First-principles data

When Br substituting for Se (5-fold site) in SrYAgSe3 [Cmcm] (1 in 18) is calculated with HSE06, the ΔE_sub is 1.09 eV.
We ran HSE06 on Si substituting for Al in In2AlPSb2 [I-4m2] (1 in 5) (remark: doubtful: it includes the strain energy of another functional's geometry) and found that its ΔE_sub is 1.88 eV.
When substitutional Si on the Se site in rock-salt cadmium(II) selenide (1/16 substitution) is calculated with TM (remark: doubtful: it includes the strain energy of another functional's geometry), the ΔE_sub is 3.51 eV.
We ran r2SCAN+D3(BJ)-ATM on substitutional P on the O site (site 1 of 4) in CsB2TaO6 [Pmn2_1] (1/24 substitution) and found that its ΔE_sub is 6.69 eV.
We ran HSE06 on substitutional Sn on the Ta site in SbTaO4 [Pnna] (1/8 substitution) (remark: doubtful: it includes the strain energy of another functional's geometry) and found that its ΔE_sub is 6.98 eV.
When substitutional Mn on the Fe site in tavorite FeSO4F [C2/c] (1/4 substitution) is calculated with r2SCAN (remark: not the ground state), the ΔE_sub is -0.91 eV.
When substitutional Cd on the Zn site in MgZnSn [Cmc2_1] (1/8 substitution) is calculated with PET-MAD-S 1.6 (machine-learned potential), the ΔE_sub is 0.30 eV.
When Ag substituting for Mg in MgLaPt [P4/nmm] (1 in 8) is calculated with r2SCAN, the ΔE_sub is 0.10 eV.
When substitutional Zn on the Bi site in Sr2Bi2O5 [P2_1/c] (1/8 substitution) is calculated with HSE06 (remark: doubtful: a missing or small moment may come from starting with too little spin, or none), the ΔE_sub is 1.45 eV.
When substitutional Sn on the Al site (site 2 of 3) in InAl3P3As [P1] (1/12 substitution) is calculated with r2SCAN+D3(BJ)-ATM (remark: doubtful: it includes the strain energy of another functional's geometry), the ΔE_sub is 2.28 eV.
We ran WC on substitutional Pb on the In site (site 4 of 6) in Au5Ag2In6Sb2 [P1] (1/12 substitution) (remark: doubtful: it includes the strain energy of another functional's geometry) and found that its ΔE_sub is 0.42 eV.
When substitutional vanadium on the W site (next to 5 S and 1 Te) in a sheet of ordered WS1.5Te0.5 (1/12 substitution) is calculated with r2SCAN+rVV10, the ΔE_sub is -0.26 eV.
We ran r2SCAN on substitutional In on the Ag site in chalcopyrite silver aluminum ditelluride (1/8 substitution) and found that its ΔE_sub is 1.26 eV.
When substitutional Mg on the Ge site in chalcopyrite cadmium germanium diarsenide (1/8 substitution) is calculated with BLYP (remark: doubtful: it includes the strain energy of another functional's geometry), the ΔE_sub is -0.27 eV.
When substitutional Cl on the C site (next to 6 Ti) in Ti3TaGa2C2 [P3m1] (1/8 substitution) is calculated with AM05 (remark: doubtful: it includes the strain energy of another functional's geometry), the ΔE_sub is 1.57 eV.
When substitutional Si on the Al site in RuCu3Al4 [P4/mmm] (1/16 substitution) is calculated with MACE-MPA-0 (machine-learned potential), the ΔE_sub is 0.76 eV.
When substitutional O on the N site (site 1 of 5) in Ti2Nb4CN5 [P1] (1/15 substitution) is calculated with PBEsol, the ΔE_sub is -1.49 eV.
We ran SevenNet-0+D3(BJ) (machine-learned potential) on substitutional I on the Cl site in potassium hexachloromanganate(II) [Im-3m] (1/18 substitution) (remark: doubtful: this method may have relaxed the cell to another structure than the given one) and found that its ΔE_sub is 0.49 eV.
When substitutional Al on the Si site (site 2 of 4) in SnSi2 [P2/m] (1/16 substitution) is calculated with r2SCAN, the ΔE_sub is -0.11 eV.
When substitutional O on the N site (site 1 of 6) in Hf3Zr4CN6 [P1] (1/12 substitution) is calculated with PBEsol, the ΔE_sub is -1.16 eV.
When Br substituting for S in 1T-TiS2 [P-3m1] (1 in 18) is calculated with r2SCAN (remark: doubtful: it includes the strain energy of another functional's geometry), the ΔE_sub is -0.37 eV.
We ran r2SCAN on substitutional Pd on the Cu site in LaCu2Al3 [P6/mmm] (1/18 substitution) and found that its ΔE_sub is -1.34 eV.
We ran r2SCAN on substitutional In on the Hg site in SrHgO2 [R-3m] (1/7 substitution) and found that its ΔE_sub is 0.11 eV.
We ran HSE06 on substitutional Y on the Sc site (site 1 of 2) in Sc3InO6 [R-3] (1/12 substitution) (remark: doubtful: it includes the strain energy of another functional's geometry) and found that its ΔE_sub is 0.35 eV.
We ran vdW-DF2 on substitutional Se on the Sb site (site 2 of 3) in ordered InAs0.4Sb0.6 [Cm] (1/9 substitution) (remark: doubtful: it includes the strain energy of another functional's geometry) and found that its ΔE_sub is -0.80 eV.
When substitutional Ge on the Ga site (12-fold site) in ZrIrGa5 [P4/mmm] (1/20 substitution) is calculated with PBEsol, the ΔE_sub is 0.48 eV.
When substitutional Co on the Ni site in Fe7Ni [P4/mmm] (1/4 substitution) is calculated with PET-OMat-S (machine-learned potential), the ΔE_sub is 0.10 eV.
When substitutional Te on the S site (site 4 of 4) in Hg2ZnS2Se [Cm] (1/12 substitution) is calculated with r2SCAN, the ΔE_sub is 0.57 eV.
We ran PET-OMat-S (machine-learned potential) on substitutional Al on the Si site in GeSiC3 [R-3m] (1/8 substitution) and found that its ΔE_sub is 0.94 eV.
We ran SevenNet-l3i5 (machine-learned potential) on substitutional Mn on the Cu site in CuIn3As2Te2 [P-4m2] (1/4 substitution) and found that its ΔE_sub is 0.14 eV.
When Rh substituting for Al in WAlO4 [C2/m] (1 in 6) is calculated with WC (remark: doubtful: it includes the strain energy of another functional's geometry), the ΔE_sub is 5.95 eV.
When substitutional K on the Sr site in Sr2Ca3LaTe6 [C2/m] (1/6 substitution) is calculated with PBEsol, the ΔE_sub is 0.90 eV.